DFT results

amorphous ternary oxide containing gallium and zinc in a mole ratio of 1 to 5, Zn atom (bonded to 4 O; 3.33 Å from the defect) at an O vacancy holding one H (charge -1; as H on metal; the missing O was bonded to 2 Ga and 1 Zn; nearest metals Ga at 1.4 Å, Ga at 1.6 Å, Zn at 1.7 Å, Zn at 3.2 Å and Zn at 3.3 Å) by HSE06 on r2SCAN geometries (remark: such values missed their lab check; a learned potential made the glass; it may ionize in a larger cell; metals trap two of the electrons, and in HSE06 such forms are almost never as stable as charge +1; the sign means little, as η is near 1) -> ⁶⁷Zn NQCC (C_Q) 14.8 MHz
amorphous ternary oxide containing gallium and zinc in a mole ratio of 1 to 2, Zn atom (bonded to 4 O; to 5 O without the defect; 2.22 Å from the defect) at an O vacancy holding one H (charge +1; as H on metal; the missing O was bonded to 4 Zn; nearest metals Zn at 1.7 Å, Zn at 2.0 Å, Zn at 2.2 Å, Zn at 2.7 Å and Zn at 3.2 Å) by r2SCAN (remark: such values missed their lab check; a learned potential made the glass) -> ⁶⁷Zn NQCC (C_Q) 42.6 MHz, quadrupolar asymmetry parameter η_Q 0.66